Task: estimate the SOGGA result for P substituting for O (next to 2 Ca and 3 Ti) in CaTi2O4 (space group Cmcm) (1 in 24).
Answer: mean density of states in a window of roughly ±0.4 eV centred on E_F 0.431 states/eV per atom

Q: What does r2SCAN+rVV10 give for cobalt incorporated on the chromium sublattice (Co_Cr) in VCr₂Mn₃ (space group P4/mmm, #123) (substitution level 1/8) (remark: doubtful: the cells may be in different spin or electronic states, so their differences needn't come from the stated change)?
A: The mean density of states in a window of roughly ±0.4 eV centred on E_F is 0.507 states/eV per atom.

Q: What does HSE06 give for zinc incorporated on the gallium sublattice (Zn_Ga) (next to 4 Cu, 4 Ga and 2 Pd) in Pd₂Cu₃Ga₈ (space group Cmmm, #65) (substitution level 1/16)?
A: The mean density of states in a window of roughly ±0.4 eV centred on E_F is 0.266 states/eV per atom.

Task: estimate the r²SCAN result for a neutral iridium-on-magnesium antisite defect (Ir_Mg) in MgIrZn (space group C2/m, #12) (cell size N_atoms = 36).
Answer: mean density of states in a window of roughly ±0.4 eV centred on E_F 0.524 states/eV per atom

Task: estimate the HSE06 result for Rb substituting for K in KRuO4 (space group I41/a) (1 in 4).
Answer: mean density of states in a window of roughly ±0.4 eV centred on E_F 0.006 states/eV per atom, net spin magnetization integrated over the cell 4 Bohr magnetons and maximum local spin moment 0.446 Bohr magnetons

Q: What does LDA give for indium incorporated on the aluminum sublattice (In_Al) in YZn₂Al₂ (space group I4/mmm, #139) (substitution level 1/10)?
A: The mean density of states in a window of roughly ±0.4 eV centred on E_F is 0.279 states/eV per atom.

Task: estimate the r²SCAN result for nitrogen incorporated on the oxygen sublattice (N_O) (next to 2 V and 1 W) in WVO₄ (space group I4₁md, #109) (12.5% N doping).
Answer: mean density of states in a window of roughly ±0.4 eV centred on E_F 0.320 states/eV per atom

Q: What does rVV10 give for D019 Ti₃In?
A: The mean density of states in a window of roughly ±0.4 eV centred on E_F is 1.233 states/eV per atom.

Task: estimate the AM05 result for a neutral boron vacancy (V_B) in Ti₃B₂ (space group P4/mbm, #127) (cell size N_atoms = 30).
Answer: mean density of states in a window of roughly ±0.4 eV centred on E_F 1.033 states/eV per atom

Task: estimate the PBEsol result for Hf₂S (space group P6₃/mmc, #194).
Answer: mean density of states in a window of roughly ±0.4 eV centred on E_F 0.471 states/eV per atom

Task: estimate the r²SCAN result for Y2Pt3ZnGa4 (space group C222).
Answer: mean density of states in a window of roughly ±0.4 eV centred on E_F 0.476 states/eV per atom

Q: What does vdW-DF3-opt1 give for BaRu₂AsP (space group I4mm, #107)?
A: The mean density of states in a window of roughly ±0.4 eV centred on E_F is 0.384 states/eV per atom.